Calculated properties

Calculations on a top Ti atom (originally bonded to 5 O) carrying 3 hfac (the surface has 3 H on its O atoms) on bare anatase TiO2(101) (1.55 nm² cell) with r2SCAN+rVV10 (remark: a state may be metastable; crowded by its periodic images) yield a Ti Bader charge of 2.34 e, a total Bader charge on the ligands of -1.97 e, an outward displacement of the Ti atom of 2.76 angstrom, a shortest bond distance from the Ti atom to the surface of 1.74 angstrom and a number of surface atoms still bonded to the Ti atom of 1.